Calculated properties

AlFe$_4$Zr in F-43m
functional: DFT (r2SCAN)
elastic constant (C12): 82.1 GPa

Co$_2$CuSc$_2$ in P4/mbm
functional: DFT (r2SCAN)
elastic constant (C33): 123 GPa
elastic constant (C66): 34.2 GPa

Ca$_2$CoLa$_6$Ru in Fm-3m
functional: DFT (r2SCAN)
remark: elastically unstable
elastic constant (C11): 23.3 GPa
elastic constant (C12): 38.3 GPa

Pd4Zn3In2 in C2/m
functional: DFT (r2SCAN)
elastic constant (C44): 31.8 GPa
elastic constant (C25): -10.4 GPa
elastic constant (C35): -10.6 GPa

TaV$_4$Zr in F-43m
functional: DFT (r2SCAN)
elastic constant (C44): 17.6 GPa

HoO$_3$V in P2$_1$/c
functional: r2SCAN+U
elastic constant (C11): 333 GPa
elastic constant (C12): 118 GPa
elastic constant (C13): 144 GPa
elastic constant (C22): 305 GPa
elastic constant (C23): 168 GPa
elastic constant (C33): 357 GPa

As$_2$Fe$_3$O$_{16}$ in P-1
functional: r2SCAN+U
elastic constant (C11): 105 GPa
elastic constant (C12): 25.1 GPa
elastic constant (C13): 32.4 GPa
elastic constant (C22): 55.2 GPa
elastic constant (C23): 31.8 GPa
elastic constant (C33): 79.5 GPa

FeP$_2$RhSr in I-4m2
functional: DFT (r2SCAN)
elastic constant (C66): 32.0 GPa

HfTiMnFe in P4mm
functional: DFT (r2SCAN)
elastic constant (C66): 24.5 GPa

AgFeO$_4$ in P-1
functional: r2SCAN+U
elastic constant (C45): -5.7 GPa
elastic constant (C46): 12.3 GPa
elastic constant (C56): 6.5 GPa

Pt$_2$TaV in P4/mmm
functional: DFT (r2SCAN)
elastic constant (C12): 223 GPa

F$_6$GaSr in R-3m
functional: DFT (r2SCAN)
remark: elastically unstable
elastic constant (C44): 13.9 GPa

Pd$_3$Sr$_3$Zn$_8$ in Immm
functional: DFT (r2SCAN)
elastic constant (C22): 36.5 GPa

BaMg$_4$Zn$_4$ in P4$_2$/nmc
functional: DFT (r2SCAN)
elastic constant (C44): 3.3 GPa

Au$_3$Ba$_2$CaSn$_4$ in P-4m2
functional: DFT (r2SCAN)
elastic constant (C44): 19.5 GPa

Mn$_3$MoV$_2$ in P4/mmm
functional: DFT (r2SCAN)
elastic constant (C11): 146 GPa

Al$_3$Pd$_2$U in P6/mmm
functional: DFT (r2SCAN)
elastic constant (C11): 218 GPa
elastic constant (C12): 75.4 GPa
elastic constant (C13): 72.1 GPa
elastic constant (C33): 256 GPa
elastic constant (C44): 71.5 GPa

B$_4$In$_2$Ir$_5$ in Cm
functional: DFT (r2SCAN)
elastic constant (C46): 0.0 GPa

Sr3Pd2Ga9 in Immm
functional: DFT (r2SCAN)
elastic constant (C12): 17.0 GPa
elastic constant (C22): 61.1 GPa

S$_4$Y$_5$ in R-3m
functional: DFT (r2SCAN)
elastic constant (C44): 32.9 GPa
elastic constant (C14): 2.1 GPa

CaF$_6$Ga in Fm-3m
functional: DFT (r2SCAN)
elastic constant (C44): 3.8 GPa

CoIr$_3$O$_{12}$Sr$_4$ in P-1
functional: r2SCAN+U
elastic constant (C66): 61.8 GPa
elastic constant (C16): -0.3 GPa

FeMnSbTi in F-43m
functional: DFT (r2SCAN)
remark: elastically unstable
elastic constant (C11): 53.7 GPa
elastic constant (C44): 58.1 GPa

CaAu2InAl in P4/nmm
functional: DFT (r2SCAN)
elastic constant (C44): 12.7 GPa

GaMn$_6$V$_5$ in Immm
functional: DFT (r2SCAN)
elastic constant (C13): 0.4 GPa

CaMn$_5$O$_7$ in P2$_1$/m
functional: r2SCAN+U
elastic constant (C11): 215 GPa
elastic constant (C12): 87.2 GPa
elastic constant (C13): 82.7 GPa
elastic constant (C22): 195 GPa
elastic constant (C23): 100 GPa
elastic constant (C33): 238 GPa

AgCu$_2$F$_4$ in C2/c
functional: DFT (r2SCAN)
elastic constant (C66): 4.2 GPa

SeSnTi in P4/nmm
functional: DFT (r2SCAN)
elastic constant (C44): 19.8 GPa

LaPd2SnSb in P4/nmm
functional: DFT (r2SCAN)
elastic constant (C44): 26.5 GPa

Mg$_3$Pt$_4$Zr in P4/mmm
functional: DFT (r2SCAN)
elastic constant (C11): 189 GPa

PbZr3O8 in I-42m
functional: DFT (r2SCAN)
elastic constant (C66): 8.6 GPa

GeSe$_3$Sn$_2$ in P3m1
functional: r2SCAN+rVV10
elastic constant (C13): 27.1 GPa
elastic constant (C33): 37.6 GPa